First-principles data

harmonic transition-state theory on r2SCAN+rVV10//rev-vdW-DF2 gives the NH<sub>3</sub>* → NH<sub>2</sub>* + H* step on an Ru(0001) slab with 1.9 Me-amd per nm² already adsorbed (1.59 nm² cell, Me-amd: N,N'-dimethylacetamidinate) (remark: the same calculation in rev-vdW-DF2 missed its lab check on clean surfaces' barriers) a decadic logarithm of the forward rate coefficient in s⁻¹ at 200 °C of -0.1, a decadic logarithm of the forward rate coefficient in s⁻¹ at 300 °C of 2.0, a decadic logarithm of the forward rate coefficient in s⁻¹ at 400 °C of 3.5 and a log10(k<sub>rev</sub>/s⁻¹) at 300 °C, per site at unit coverages of 1.0.

harmonic transition-state theory on RPBE//rev-vdW-DF2 predicts that the bond scission of adsorbed CH<sub>2</sub>CCH(CH<sub>2</sub>)O that gives CH<sub>2</sub>CH(O)CCH* and H* on rhodium (100) has a decadic logarithm of the forward rate coefficient in s⁻¹ at 200 °C of 10.6, a decadic logarithm of the forward rate coefficient in s⁻¹ at 300 °C of 11.1, a decadic logarithm of the forward rate coefficient in s⁻¹ at 400 °C of 11.4 and a log10(k<sub>rev</sub>/s⁻¹) at 300 °C, per site at unit coverages of 7.1.